MoSTe, 2D sheet, -1% uniaxial strain along a shortest lattice vector | PBEsol+D3(BJ) | strain energy per atom: 1.184 meV per atom | 2D uniaxial stress σ (positive in tension): -1.241 N/m
zircon-type scandium(III) phosphate (space group I4_1/amd), +0.75% uniaxial strain along [110] | DFT (PBEsol) | strain energy per atom: 0.093 meV per atom | σ_uniaxial (tensile > 0): 0.846 GPa
ordered In0.5Al0.25Ga0.25As0.25Sb0.75 (space group Amm2), +5.4% shear strain between [001] and [010] | DFT (PBEsol) | strain energy per atom: 8.667 meV per atom | shearing stress: 1.664 GPa
Ce2HfO6 (space group Immm), +2% uniaxial strain along [100] | PET-OMat-S (machine-learned potential) | strain energy per atom: 2.500 meV per atom | σ_uniaxial (tensile > 0): 3.178 GPa
TiB (space group Pnma), -1% biaxial strain in the (001) plane | PET-MAD-S 1.6 (machine-learned potential) | strain energy per atom: 2.810 meV per atom | average in-plane stress (tensile positive): -4.303 GPa
Ga2TeSe (space group R3m), -0.75% biaxial strain in the (0001) plane | PBEsol+D3 | strain energy per atom: 1.101 meV per atom | average in-plane stress (tensile positive): -0.713 GPa
Hf3NbO8 (space group Pm-3m), +3% biaxial strain in the (001) plane, other dimensions held | DFT (PBEsol) | strain energy per atom: 36.90 meV per atom | average in-plane stress (tensile positive): 18.21 GPa
ilmenite-type manganese metagermanate, -1.2% uniaxial strain along [0001] | DFT (PBEsol) | strain energy per atom: 0.927 meV per atom | σ_uniaxial (tensile > 0): -2.340 GPa
marcasite-type FeP2 (space group Pnnm), +4.5% biaxial strain in the (001) plane, other dimensions held | MACE-MPA-0 (machine-learned potential) | strain energy per atom: 74.28 meV per atom | average in-plane stress (tensile positive): 18.66 GPa
Ni5AuSn2 (space group Amm2), -1.5% uniaxial strain along [010] | PET-OMat-S (machine-learned potential) | strain energy per atom: 1.390 meV per atom | σ_uniaxial (tensile > 0): -2.258 GPa
ordered Ge0.4Si0.6 (space group R3m), +3% biaxial strain in the (0001) plane | Tersoff (force field) | strain energy per atom: 22.81 meV per atom | average in-plane stress (tensile positive): 5.537 GPa
In4Se3S (space group P3m1), +2% biaxial strain in the (0001) plane | PBE+D3(BJ) | strain energy per atom: 4.590 meV per atom | average in-plane stress (tensile positive): 1.413 GPa
Fe3Mn (space group R-3m), -1% biaxial strain in the (11-20) plane | MEAM (force field) | strain energy per atom: 2.538 meV per atom | average in-plane stress (tensile positive): -3.498 GPa
W2Mo5 (space group C2/m), -1.5% uniaxial strain along [001] | EAM (force field) | strain energy per atom: 3.991 meV per atom | σ_uniaxial (tensile > 0): -5.404 GPa
Cu2HgSnSe4 (space group I-4), -1% biaxial strain in the (001) plane | PBEsol+D3(BJ) | strain energy per atom: 0.815 meV per atom | average in-plane stress (tensile positive): -0.532 GPa
ordered NiGe0.375Si0.625 (space group Pm), -2.25% biaxial strain in the (001) plane | r2SCAN meta-GGA (remark: doubtful) | strain energy per atom: 12.66 meV per atom
La2LuO6Y (space group Pm), -1% uniaxial strain along [001] | MACE-MPA-0+D3(BJ) (machine-learned potential) | strain energy per atom: 0.411 meV per atom | σ_uniaxial (tensile > 0): -0.933 GPa
1T-SnSe2 (space group P-3m1), +0.5% uniaxial strain along [11-20] | DFT-LDA | strain energy per atom: 0.172 meV per atom | σ_uniaxial (tensile > 0): 0.449 GPa
BiSbSeTe2 (space group Cm), +1.5% biaxial strain in the (001) plane | PET-OMat-S+D3(BJ) (machine-learned potential) | strain energy per atom: 1.965 meV per atom | average in-plane stress (tensile positive): 0.640 GPa
BaO9Sn3Sr2 (space group P4/mmm), -3% biaxial strain in the (001) plane | MACE-MPA-0 (machine-learned potential) | strain energy per atom: 26.51 meV per atom | average in-plane stress (tensile positive): -10.78 GPa
AuCuSn2 (space group P-3m1), -1.5% uniaxial strain along [1-100] | PET-MAD-S 1.6 (machine-learned potential) | strain energy per atom: 0.946 meV per atom | σ_uniaxial (tensile > 0): -0.908 GPa
ordered Mg0.6Zn0.4S (space group Immm), -3% uniaxial strain along [010] | DFT (PBEsol) | strain energy per atom: 7.143 meV per atom | σ_uniaxial (tensile > 0): -4.671 GPa
Ta5Nb (space group P2/m), +2.4% uniaxial strain along [001], other dimensions held | revPBE (remark: doubtful: it includes the strain energy of another functional's geometry) | strain energy per atom: -16.75 meV per atom
ClNa2O8P (space group P3), +3% uniaxial strain along [0001], other dimensions held | DFT (PBEsol) | strain energy per atom: 1.138 meV per atom | σ_uniaxial (tensile > 0): 0.575 GPa
ordered Zr0.75Ti0.25O2 (space group I-42m), +2% biaxial strain in the (001) plane, other dimensions held | DFT (PBE) | strain energy per atom: 14.29 meV per atom | average in-plane stress (tensile positive): 9.732 GPa
ordered LiTa0.5Nb0.5O3 (space group R-3), +1% biaxial strain in the (0001) plane | PET-OMat-S (machine-learned potential) | strain energy per atom: 1.451 meV per atom | average in-plane stress (tensile positive): 2.112 GPa
ordered NbAs0.5P0.5 (space group Imm2), -0.8% biaxial strain in the (001) plane | MACE-MPA-0 (machine-learned potential) | strain energy per atom: 2.403 meV per atom | average in-plane stress (tensile positive): -2.957 GPa
Ge2IrNi3Si2 (space group I4mm), -3% uniaxial strain along [110] | CHGNet 0.3.0 (machine-learned potential) | strain energy per atom: -0.530 meV per atom | σ_uniaxial (tensile > 0): 0.583 GPa
Nb3W4Mo (space group Cmm2), +2% biaxial strain in the (001) plane, other dimensions held | PET-OMat-S (machine-learned potential) | strain energy per atom: 21.43 meV per atom | average in-plane stress (tensile positive): 9.695 GPa
CuIn4 (space group I4/mmm), +3% uniaxial strain along [100] | PET-OMAD-S (machine-learned potential) | strain energy per atom: 1.695 meV per atom | σ_uniaxial (tensile > 0): 0.756 GPa
AgCu4 (space group C2/m), +1% biaxial strain in the (100) plane | EAM (force field) | strain energy per atom: 1.140 meV per atom | average in-plane stress (tensile positive): 1.260 GPa
AlIn5P6 (space group P-4m2), +2.4% uniaxial strain along [001] | MACE-MPA-0 (machine-learned potential) | strain energy per atom: 2.545 meV per atom | σ_uniaxial (tensile > 0): 1.379 GPa